RhIr3Si2 (rhodium iridium silicide) in P-4m2, (210) surface | DFT-r2SCAN | surface energy: 2.28 J/m²
SrLa2IrO6 (strontium lanthanum iridium oxide) in P21/c, (112) surface | DFT-r2SCAN | surface energy: 1.04 J/m²
(100)-oriented Cd2SiSeF6 surface in I-42d | DFT-r2SCAN (remark: perhaps lowered by a distortion) | surface energy: 0.39 J/m²
Na2Ba3Sr3Ca2B6N12 in R-3m, (12-32) surface | DFT-r2SCAN | surface energy: 0.90 J/m²
MoB2 (molybdenum boride) in R-3m, (11-23) surface | DFT-r2SCAN | surface energy: 2.96 J/m²
CuHg2AlTe4 (copper mercury aluminum telluride) in Pmn21, (230) surface | r2SCAN+rVV10 | surface energy: 0.32 J/m²
Cu6InGe (copper indium germanide) in P4/mmm, (113) surface | DFT-r2SCAN | surface energy: 1.07 J/m²
ScTiFe4Ge2 (scandium titanium iron germanide) in P4/mmm, (211) surface | DFT-r2SCAN | surface energy: 1.62 J/m²
(102)-oriented In2AlBAs4 surface in I-4 | DFT-r2SCAN | surface energy: 0.70 J/m²
La5Si3 in P63/mcm, (10-10) surface | DFT-r2SCAN | surface energy: 0.90 J/m²
Ir2B (iridium boride) in P21/m, (110) surface | DFT-r2SCAN | surface energy: 2.34 J/m²
La5Y3O12 (lanthanum yttrium oxide) in P3m1, (11-20) surface | DFT-r2SCAN | surface energy: 1.32 J/m²